First-principles data

| compound | system | functional | remark | nearest nonbonded approach of adsorbate Hf to surface H [angstrom] |
|---|---|---|---|---|
| Hf(NEt2)4 adsorbed on α-cristobalite SiO2(101) with 2.4 OSiMe3 and 2.4 OH per nm² | intact molecule, surface coverage 0.61 nm^-2 | r²SCAN+rVV10 | one of several forms of this termination | 3.56 |